DFT results

| crystal | case | functional | remark | Ru 3d5/2 XPS peak position on a Fermi-referenced binding-energy scale calibrated with one measured line [eV] | E_B(Ru 3d5/2) − E_B(substrate Ru 3d5/2) [eV] |
|---|---|---|---|---|---|
| Ru(0001) surface with a monolayer of hydrogen adsorbed at fcc hollow sites | surface Ru atom (bonded to 2 H and 9 Ru; level with the adsorbate-free surface's top heavy atom; one of 2 alike) beside reacted hexafluorobutadiene (turned into C4HF6 (with H from the slab, on Ru)), surface concentration Γ = 0.99 nm⁻² | RPBE ΔSCF on r2SCAN+rVV10 geometries | its lab check passed, but had no case like this; other products may be lower | 279.73 | -0.27 |